Calculated properties

Mn<sub>3</sub>Ti<sub>5</sub>N<sub>5</sub> (space group P4/mmm)
functional: r2SCAN
bulk modulus: 188 GPa

Ta<sub>3</sub>Au<sub>2</sub> (space group I4/mmm), spin-unpolarized
functional: r2SCAN
theoretical density: 17.72 g/cc
E<sub>coh</sub>: 6.31 eV atom⁻¹
D(E<sub>F</sub>): 0.622 per eV per atom